{"formula": "Fe3Ti13", "sg": "Amm2", "xc": "DFT-PBEsol", "remark": "doubtful: the cells may differ in a second way, such as a distortion that only some of them made, so their differences needn't come from the stated change", "ΔHf [eV atom⁻¹]": -0.1}
{"formula": "ZrNiSi2", "sg": "Cmcm", "xc": "optB86b-vdW", "remark": "doubtful: it includes the strain energy of another functional's geometry", "ΔHf [eV atom⁻¹]": -0.7}
{"formula": "SrSn5Te6", "sg": "C2/m", "xc": "hybrid DFT (HSE06)", "ΔHf [eV atom⁻¹]": -0.5}
{"formula": "Au2Sb3", "sg": "P6_3/mmc", "xc": "PET-OMat-S (machine-learned potential)", "ΔHf [eV atom⁻¹]": 0.0}